Calculated properties

Compound; Symmetry; Theory; Result
orthorhombic NbVO5; Pnma; DFT (r2SCAN); "number of electrons in occupied 4d states per Nb atom 2.4; occupied Nb 4d band center relative to the valence band maximum -3.72 eV; number of electrons in occupied 3d states per V atom 2.9; occupied V 3d band center relative to the valence band maximum -3.27 eV; number of electrons in occupied 2p states per O atom 4.8; occupied O 2p band center relative to the valence band maximum -2.29 eV"
hexagonal La6RhAl2; P-62m; DFT (r2SCAN); "number of electrons in occupied 5d states per La atom 2.3; DOS-weighted average of E − EF over occupied La 5d states -1.29 eV; number of electrons in occupied 4f states per La atom 0.1; DOS-weighted average of E − EF over occupied La 4f states -1.14 eV; number of electrons in occupied 4d states per Rh atom 8.3; DOS-weighted average of E − EF over occupied Rh 4d states -2.65 eV"
C16H16N2OS; P-1; r2SCAN+rVV10; "number of electrons in occupied 2p states per N atom 3.7; occupied N 2p band center relative to the valence band maximum -6.18 eV; number of electrons in occupied 3p states per S atom 4.4; occupied S 3p band center relative to the valence band maximum -1.23 eV"
Fe3Ir3Si2; R3m; DFT (r2SCAN); "number of electrons in occupied 3d states per Fe atom 6.6; DOS-weighted average of E − EF over occupied Fe 3d states -3.61 eV; number of electrons in occupied 5d states per Ir atom 8.1; DOS-weighted average of E − EF over occupied Ir 5d states -4.19 eV; number of electrons in occupied 3p states per Si atom 3.0; DOS-weighted average of E − EF over occupied Si 3p states -5.71 eV"
monoclinic C5H5N5O; P2_1/c; r2SCAN+rVV10; "number of electrons in occupied 2p states per N atom 3.5; occupied N 2p band center relative to the valence band maximum -5.32 eV"
trigonal Sr2IrZn6; P-3m1; DFT (r2SCAN); "number of electrons in occupied 5d states per Ir atom 8.7; DOS-weighted average of E − EF over occupied Ir 5d states -2.19 eV; number of electrons in occupied 3d states per Zn atom 10; DOS-weighted average of E − EF over occupied Zn 3d states -7.41 eV"
orthorhombic Sc3Sn7; Cmmm; DFT (r2SCAN); "number of electrons in occupied 3d states per Sc atom 1.9; DOS-weighted average of E − EF over occupied Sc 3d states -1.91 eV; number of electrons in occupied 5s states per Sn atom 1.5; DOS-weighted average of E − EF over occupied Sn 5s states -7.27 eV; number of electrons in occupied 5p states per Sn atom 2.7; DOS-weighted average of E − EF over occupied Sn 5p states -3.31 eV"
SrCoIrAs2; I-4m2; DFT (r2SCAN); "number of electrons in occupied 4p states per As atom 3.9; DOS-weighted average of E − EF over occupied As 4p states -4.40 eV"
cubic NaIn; Fd-3m; DFT (r2SCAN); "number of electrons in occupied 5s states per In atom 1.2; DOS-weighted average of E − EF over occupied In 5s states -5.86 eV; number of electrons in occupied 5p states per In atom 2.4; DOS-weighted average of E − EF over occupied In 5p states -2.53 eV"
trigonal Sc2CH2; P-3m1; DFT (r2SCAN); "number of electrons in occupied 3d states per Sc atom 1.7; number of electrons in occupied 2p states per C atom 3.5; DOS-weighted average of E − EF over occupied C 2p states -1.65 eV; number of electrons in occupied 1s states per H atom 1.3; DOS-weighted average of E − EF over occupied H 1s states -4.73 eV"
monoclinic BaVO3; Cm; r2SCAN+U; "number of electrons in occupied 5p states per Ba atom 5.9; occupied Ba 5p band center relative to the valence band maximum -12.25 eV; number of electrons in occupied 3d states per V atom 3.0; occupied V 3d band center relative to the valence band maximum -3.98 eV; number of electrons in occupied 2p states per O atom 5.0; occupied O 2p band center relative to the valence band maximum -3.89 eV"
cubic YAlF6; Fm-3m; DFT (r2SCAN); "number of electrons in occupied 4d states per Y atom 0.9; occupied Y 4d band center relative to the valence band maximum -2.09 eV; number of electrons in occupied 3p states per Al atom 0.5; occupied Al 3p band center relative to the valence band maximum -2.96 eV; number of electrons in occupied 2p states per F atom 5.6; occupied F 2p band center relative to the valence band maximum -1.49 eV"
monoclinic Pt4InB; C2/c; DFT (r2SCAN); "number of electrons in occupied 5d states per Pt atom 9.0; DOS-weighted average of E − EF over occupied Pt 5d states -3.42 eV; number of electrons in occupied 5s states per In atom 1.1; DOS-weighted average of E − EF over occupied In 5s states -6.85 eV; number of electrons in occupied 5p states per In atom 2.1; DOS-weighted average of E − EF over occupied In 5p states -4.37 eV"
orthorhombic CrFe5; Cmmm; DFT (r2SCAN); "number of electrons in occupied 3d states per Cr atom 5.1; DOS-weighted average of E − EF over occupied Cr 3d states -3.09 eV; number of electrons in occupied 3d states per Fe atom 6.7; DOS-weighted average of E − EF over occupied Fe 3d states -2.73 eV"
Dy5Ir4Si10; P4/mbm; DFT (r2SCAN); "number of electrons in occupied 5d states per Dy atom 2.3; DOS-weighted average of E − EF over occupied Dy 5d states -3.05 eV; number of electrons in occupied 5d states per Ir atom 8.1; DOS-weighted average of E − EF over occupied Ir 5d states -3.58 eV; number of electrons in occupied 3p states per Si atom 2.8; DOS-weighted average of E − EF over occupied Si 3p states -3.53 eV"
β-glycine (C2H5O2N); P2_1; r2SCAN+rVV10; "number of electrons in occupied 2p states per C atom 2.3; occupied C 2p band center relative to the valence band maximum -5.14 eV; number of electrons in occupied 1s states per H atom 0.5; occupied H 1s band center relative to the valence band maximum -5.86 eV; number of electrons in occupied 2p states per O atom 4.7; occupied O 2p band center relative to the valence band maximum -2.38 eV"